DFT results

According to DFT (r2SCAN), YTiAs (space group I4/mmm) has a field gradient Vzz (As) of 2.43 ×10²¹ V/m², a field gradient's asymmetry (As) of 0.34, a quadrupole coupling size (As) of 18.3 MHz and a highest NQR line (As) of 9.33 MHz.

At the r2SCAN+rVV10 level, C12H10CoKN10 (space group C2/c) shows a field gradient Vzz (K) of 1.30 ×10²¹ V/m², a field gradient's asymmetry (K) of 0.34, a quadrupole coupling size (K) of 1.90 MHz, a highest NQR line (K) of 0.969 MHz, a field gradient Vzz (Co) of -0.39 ×10²¹ V/m² and a field gradient's asymmetry (Co) of 0.79.

At the DFT (r2SCAN) level, ZrTa2Ga4 (space group I4/mmm) shows a field gradient Vzz (Zr) of 7.07 ×10²¹ V/m², a field gradient's asymmetry (Zr) of 0.00, a quadrupole coupling size (Zr) of 30.1 MHz, a highest NQR line (Zr) of 9.02 MHz, a field gradient Vzz (Ta) of -26.6 ×10²¹ V/m² and a field gradient's asymmetry (Ta) of 0.00.

At the DFT (r2SCAN) level, Sr2Hf7O16 (space group R-3) shows a field gradient Vzz (Sr) of -3.41 ×10²¹ V/m², a field gradient's asymmetry (Sr) of 0.00, a quadrupole coupling size (Sr) of 25.2 MHz and a highest NQR line (Sr) of 4.20 MHz.

At the r2SCAN+rVV10 level, NaLiCaI4 (space group Imma) shows a field gradient Vzz (Na) of 0.24 ×10²¹ V/m², a field gradient's asymmetry (Na) of 0.59, a quadrupole coupling size (Na) of 0.599 MHz, a highest NQR line (Na) of 0.316 MHz, a field gradient Vzz (Li) of -0.034 ×10²¹ V/m² and a field gradient's asymmetry (Li) of 0.77.

According to DFT (r2SCAN), Ho2Fe2Si2C (space group C2/m) has a field gradient Vzz (Fe) of -2.78 ×10²¹ V/m², a field gradient's asymmetry (Fe) of 0.57, a field gradient Vzz (Si) of 3.75 ×10²¹ V/m², a field gradient's asymmetry (Si) of 0.71, a field gradient Vzz (C) of -2.85 ×10²¹ V/m² and a field gradient's asymmetry (C) of 0.46.

At the DFT (r2SCAN) level, Sc2PdZn (space group P4/mmm) shows a field gradient Vzz (Sc) of 1.01 ×10²¹ V/m², a field gradient's asymmetry (Sc) of 0.32, a quadrupole coupling size (Sc) of 5.36 MHz, a highest NQR line (Sc) of 1.14 MHz, a field gradient Vzz (Pd) of 3.31 ×10²¹ V/m² and a field gradient's asymmetry (Pd) of 0.00.

At the r2SCAN+rVV10 level, C17H14BFN2O2 (space group P21) shows a field gradient Vzz (B) of -1.75 ×10²¹ V/m², a field gradient's asymmetry (B) of 0.26, a quadrupole coupling size (B) of 1.72 MHz, a highest NQR line (B) of 0.868 MHz, a field gradient Vzz (F) of 13.9 ×10²¹ V/m² and a field gradient's asymmetry (F) of 0.08.